| crystal | symmetry | case | method | remark | result |
|---|---|---|---|---|---|
| In2Ga4AsSb5 | P3m1 | Se_Sb defect (site 3 of 5), site fraction 1/15 | DFT-r2SCAN | doubtful | substitutional energy -0.59 eV |
| Ca2Pd3Ag | R-3m | - | DFT (LDA) | - | density of states within about 0.4 eV of the Fermi energy 0.429 states/eV per atom |
| Cs2UO4 (caesium uranate) | I4/mmm | vanadium incorporated on the U sublattice, site fraction 1/5 | DFT-r2SCAN | - | cell spin magnetic moment 1 μB; maximum atom-resolved spin moment 0.120 μB |
| Pd3AuBi2Sb6 | R-3 | neutral Bi_Au defect, 48-atom supercell, referenced to the pure elements | DFT-r2SCAN | - | defect formation enthalpy ΔHf 0.90 eV |